Computed values

- CaMn4Si5O15 (No. 2), neutral oxygen vacancy: r2SCAN+U change of the net moment by a vacancy 0.00 μB